Computed values

crystal & space group & case & method & remark & result \\
\hline
B$_{2}$Sb$_{3}$N$_{4}$P & I-4m2 & - & PET-OMAD-S (machine-learned potential) & without LO-TO splitting & highest phonon wavenumber at q = 0 (without LO–TO splitting) 787 cm-1 \\
Zn$_{5}$CdSe$_{4}$Te$_{2}$ & P31m & -1.6% biaxial strain parallel to (0001) & PBEsol & - & orientationally averaged effective hole mass (harmonic average) 0.224 mₑ; E$_{strained}$ − E$_{unstrained}$ 5.016 meV atom⁻¹; average of the two in-plane principal stresses (tension taken as positive) -1.902 GPa \\
NaCaLuH$_{6}$ (sodium calcium lutetium hydride) & P-6 & +1.6% biaxial strain parallel to (11-20) & HSE06 & doubtful & orientationally averaged effective hole mass (harmonic average) 1.159 mₑ \\
C10H8N2S2 & P21/c & at 4.5 GPa & DSH & - & theoretical energy band gap 4.1 eV \\
Ca$_{6}$SSe$_{3}$Te$_{2}$ & C2/m & - & SevenNet-l3i5 (machine-learned potential) & - & arithmetic mean of the Voigt and Reuss shear moduli 23.25 GPa; VRH Young's modulus 59.23 GPa; VRH Poisson's ratio 0.274; aggregate compressional wave velocity V$_{P}$ 4.447 km s⁻¹; aggregate shear-wave velocity V$_{S}$ 2.481 km s⁻¹; θ$_{D}$ from the mean sound velocity 270.8 K \\
Ca2Li2STeF2 & P4mm & - & LDA & - & theoretical smallest direct gap 2.102 eV \\
La-Rh-Ag compound La$_{4}$RhAg$_{3}$ & Pmm2 & -2.25% biaxial strain parallel to (100) & HSE06 & - & theoretical energy band gap 0.0 eV \\
CsCaSbCl6 & P312 & +0.5% biaxial strain in the (0001) plane & r2SCAN & - & theoretical energy band gap 3.9 eV \\
Fe$_{2}$NiB$_{3}$ (iron nickel boride) & R32 & cell parameters taken from Fe$_{2}$RuB$_{3}$ & HISS & - & magnetization M 0.7 Bohr magnetons per atom \\
Pd-Co compound Pd$_{4}$Co$_{5}$ & I4/mmm & - & PBEsol & - & ρ 10.71 g/cm3; mean NN distance 2.465 Å; cell length a 7.748 Å; lattice constant c 3.723 Å; mean distance between the palladium site and the 12 closest atoms 2.636 Å \\
Na$_{2}$CdBr$_{4}$ (sodium cadmium bromide) & Cmmm & - & PBEsol & - & real part of the complex refractive index at 193 nm 2.286; imaginary part of the refractive index at 193 nm 1.271; n$_{∞}$ (orientational average) 1.797 \\
Mg$_{2}$CdZn$_{2}$Se$_{5}$ (magnesium cadmium zinc selenide) & I-4m2 & uniaxial [100] strain of +1.2% & HSE06 & - & theoretical energy band gap 2.5 eV \\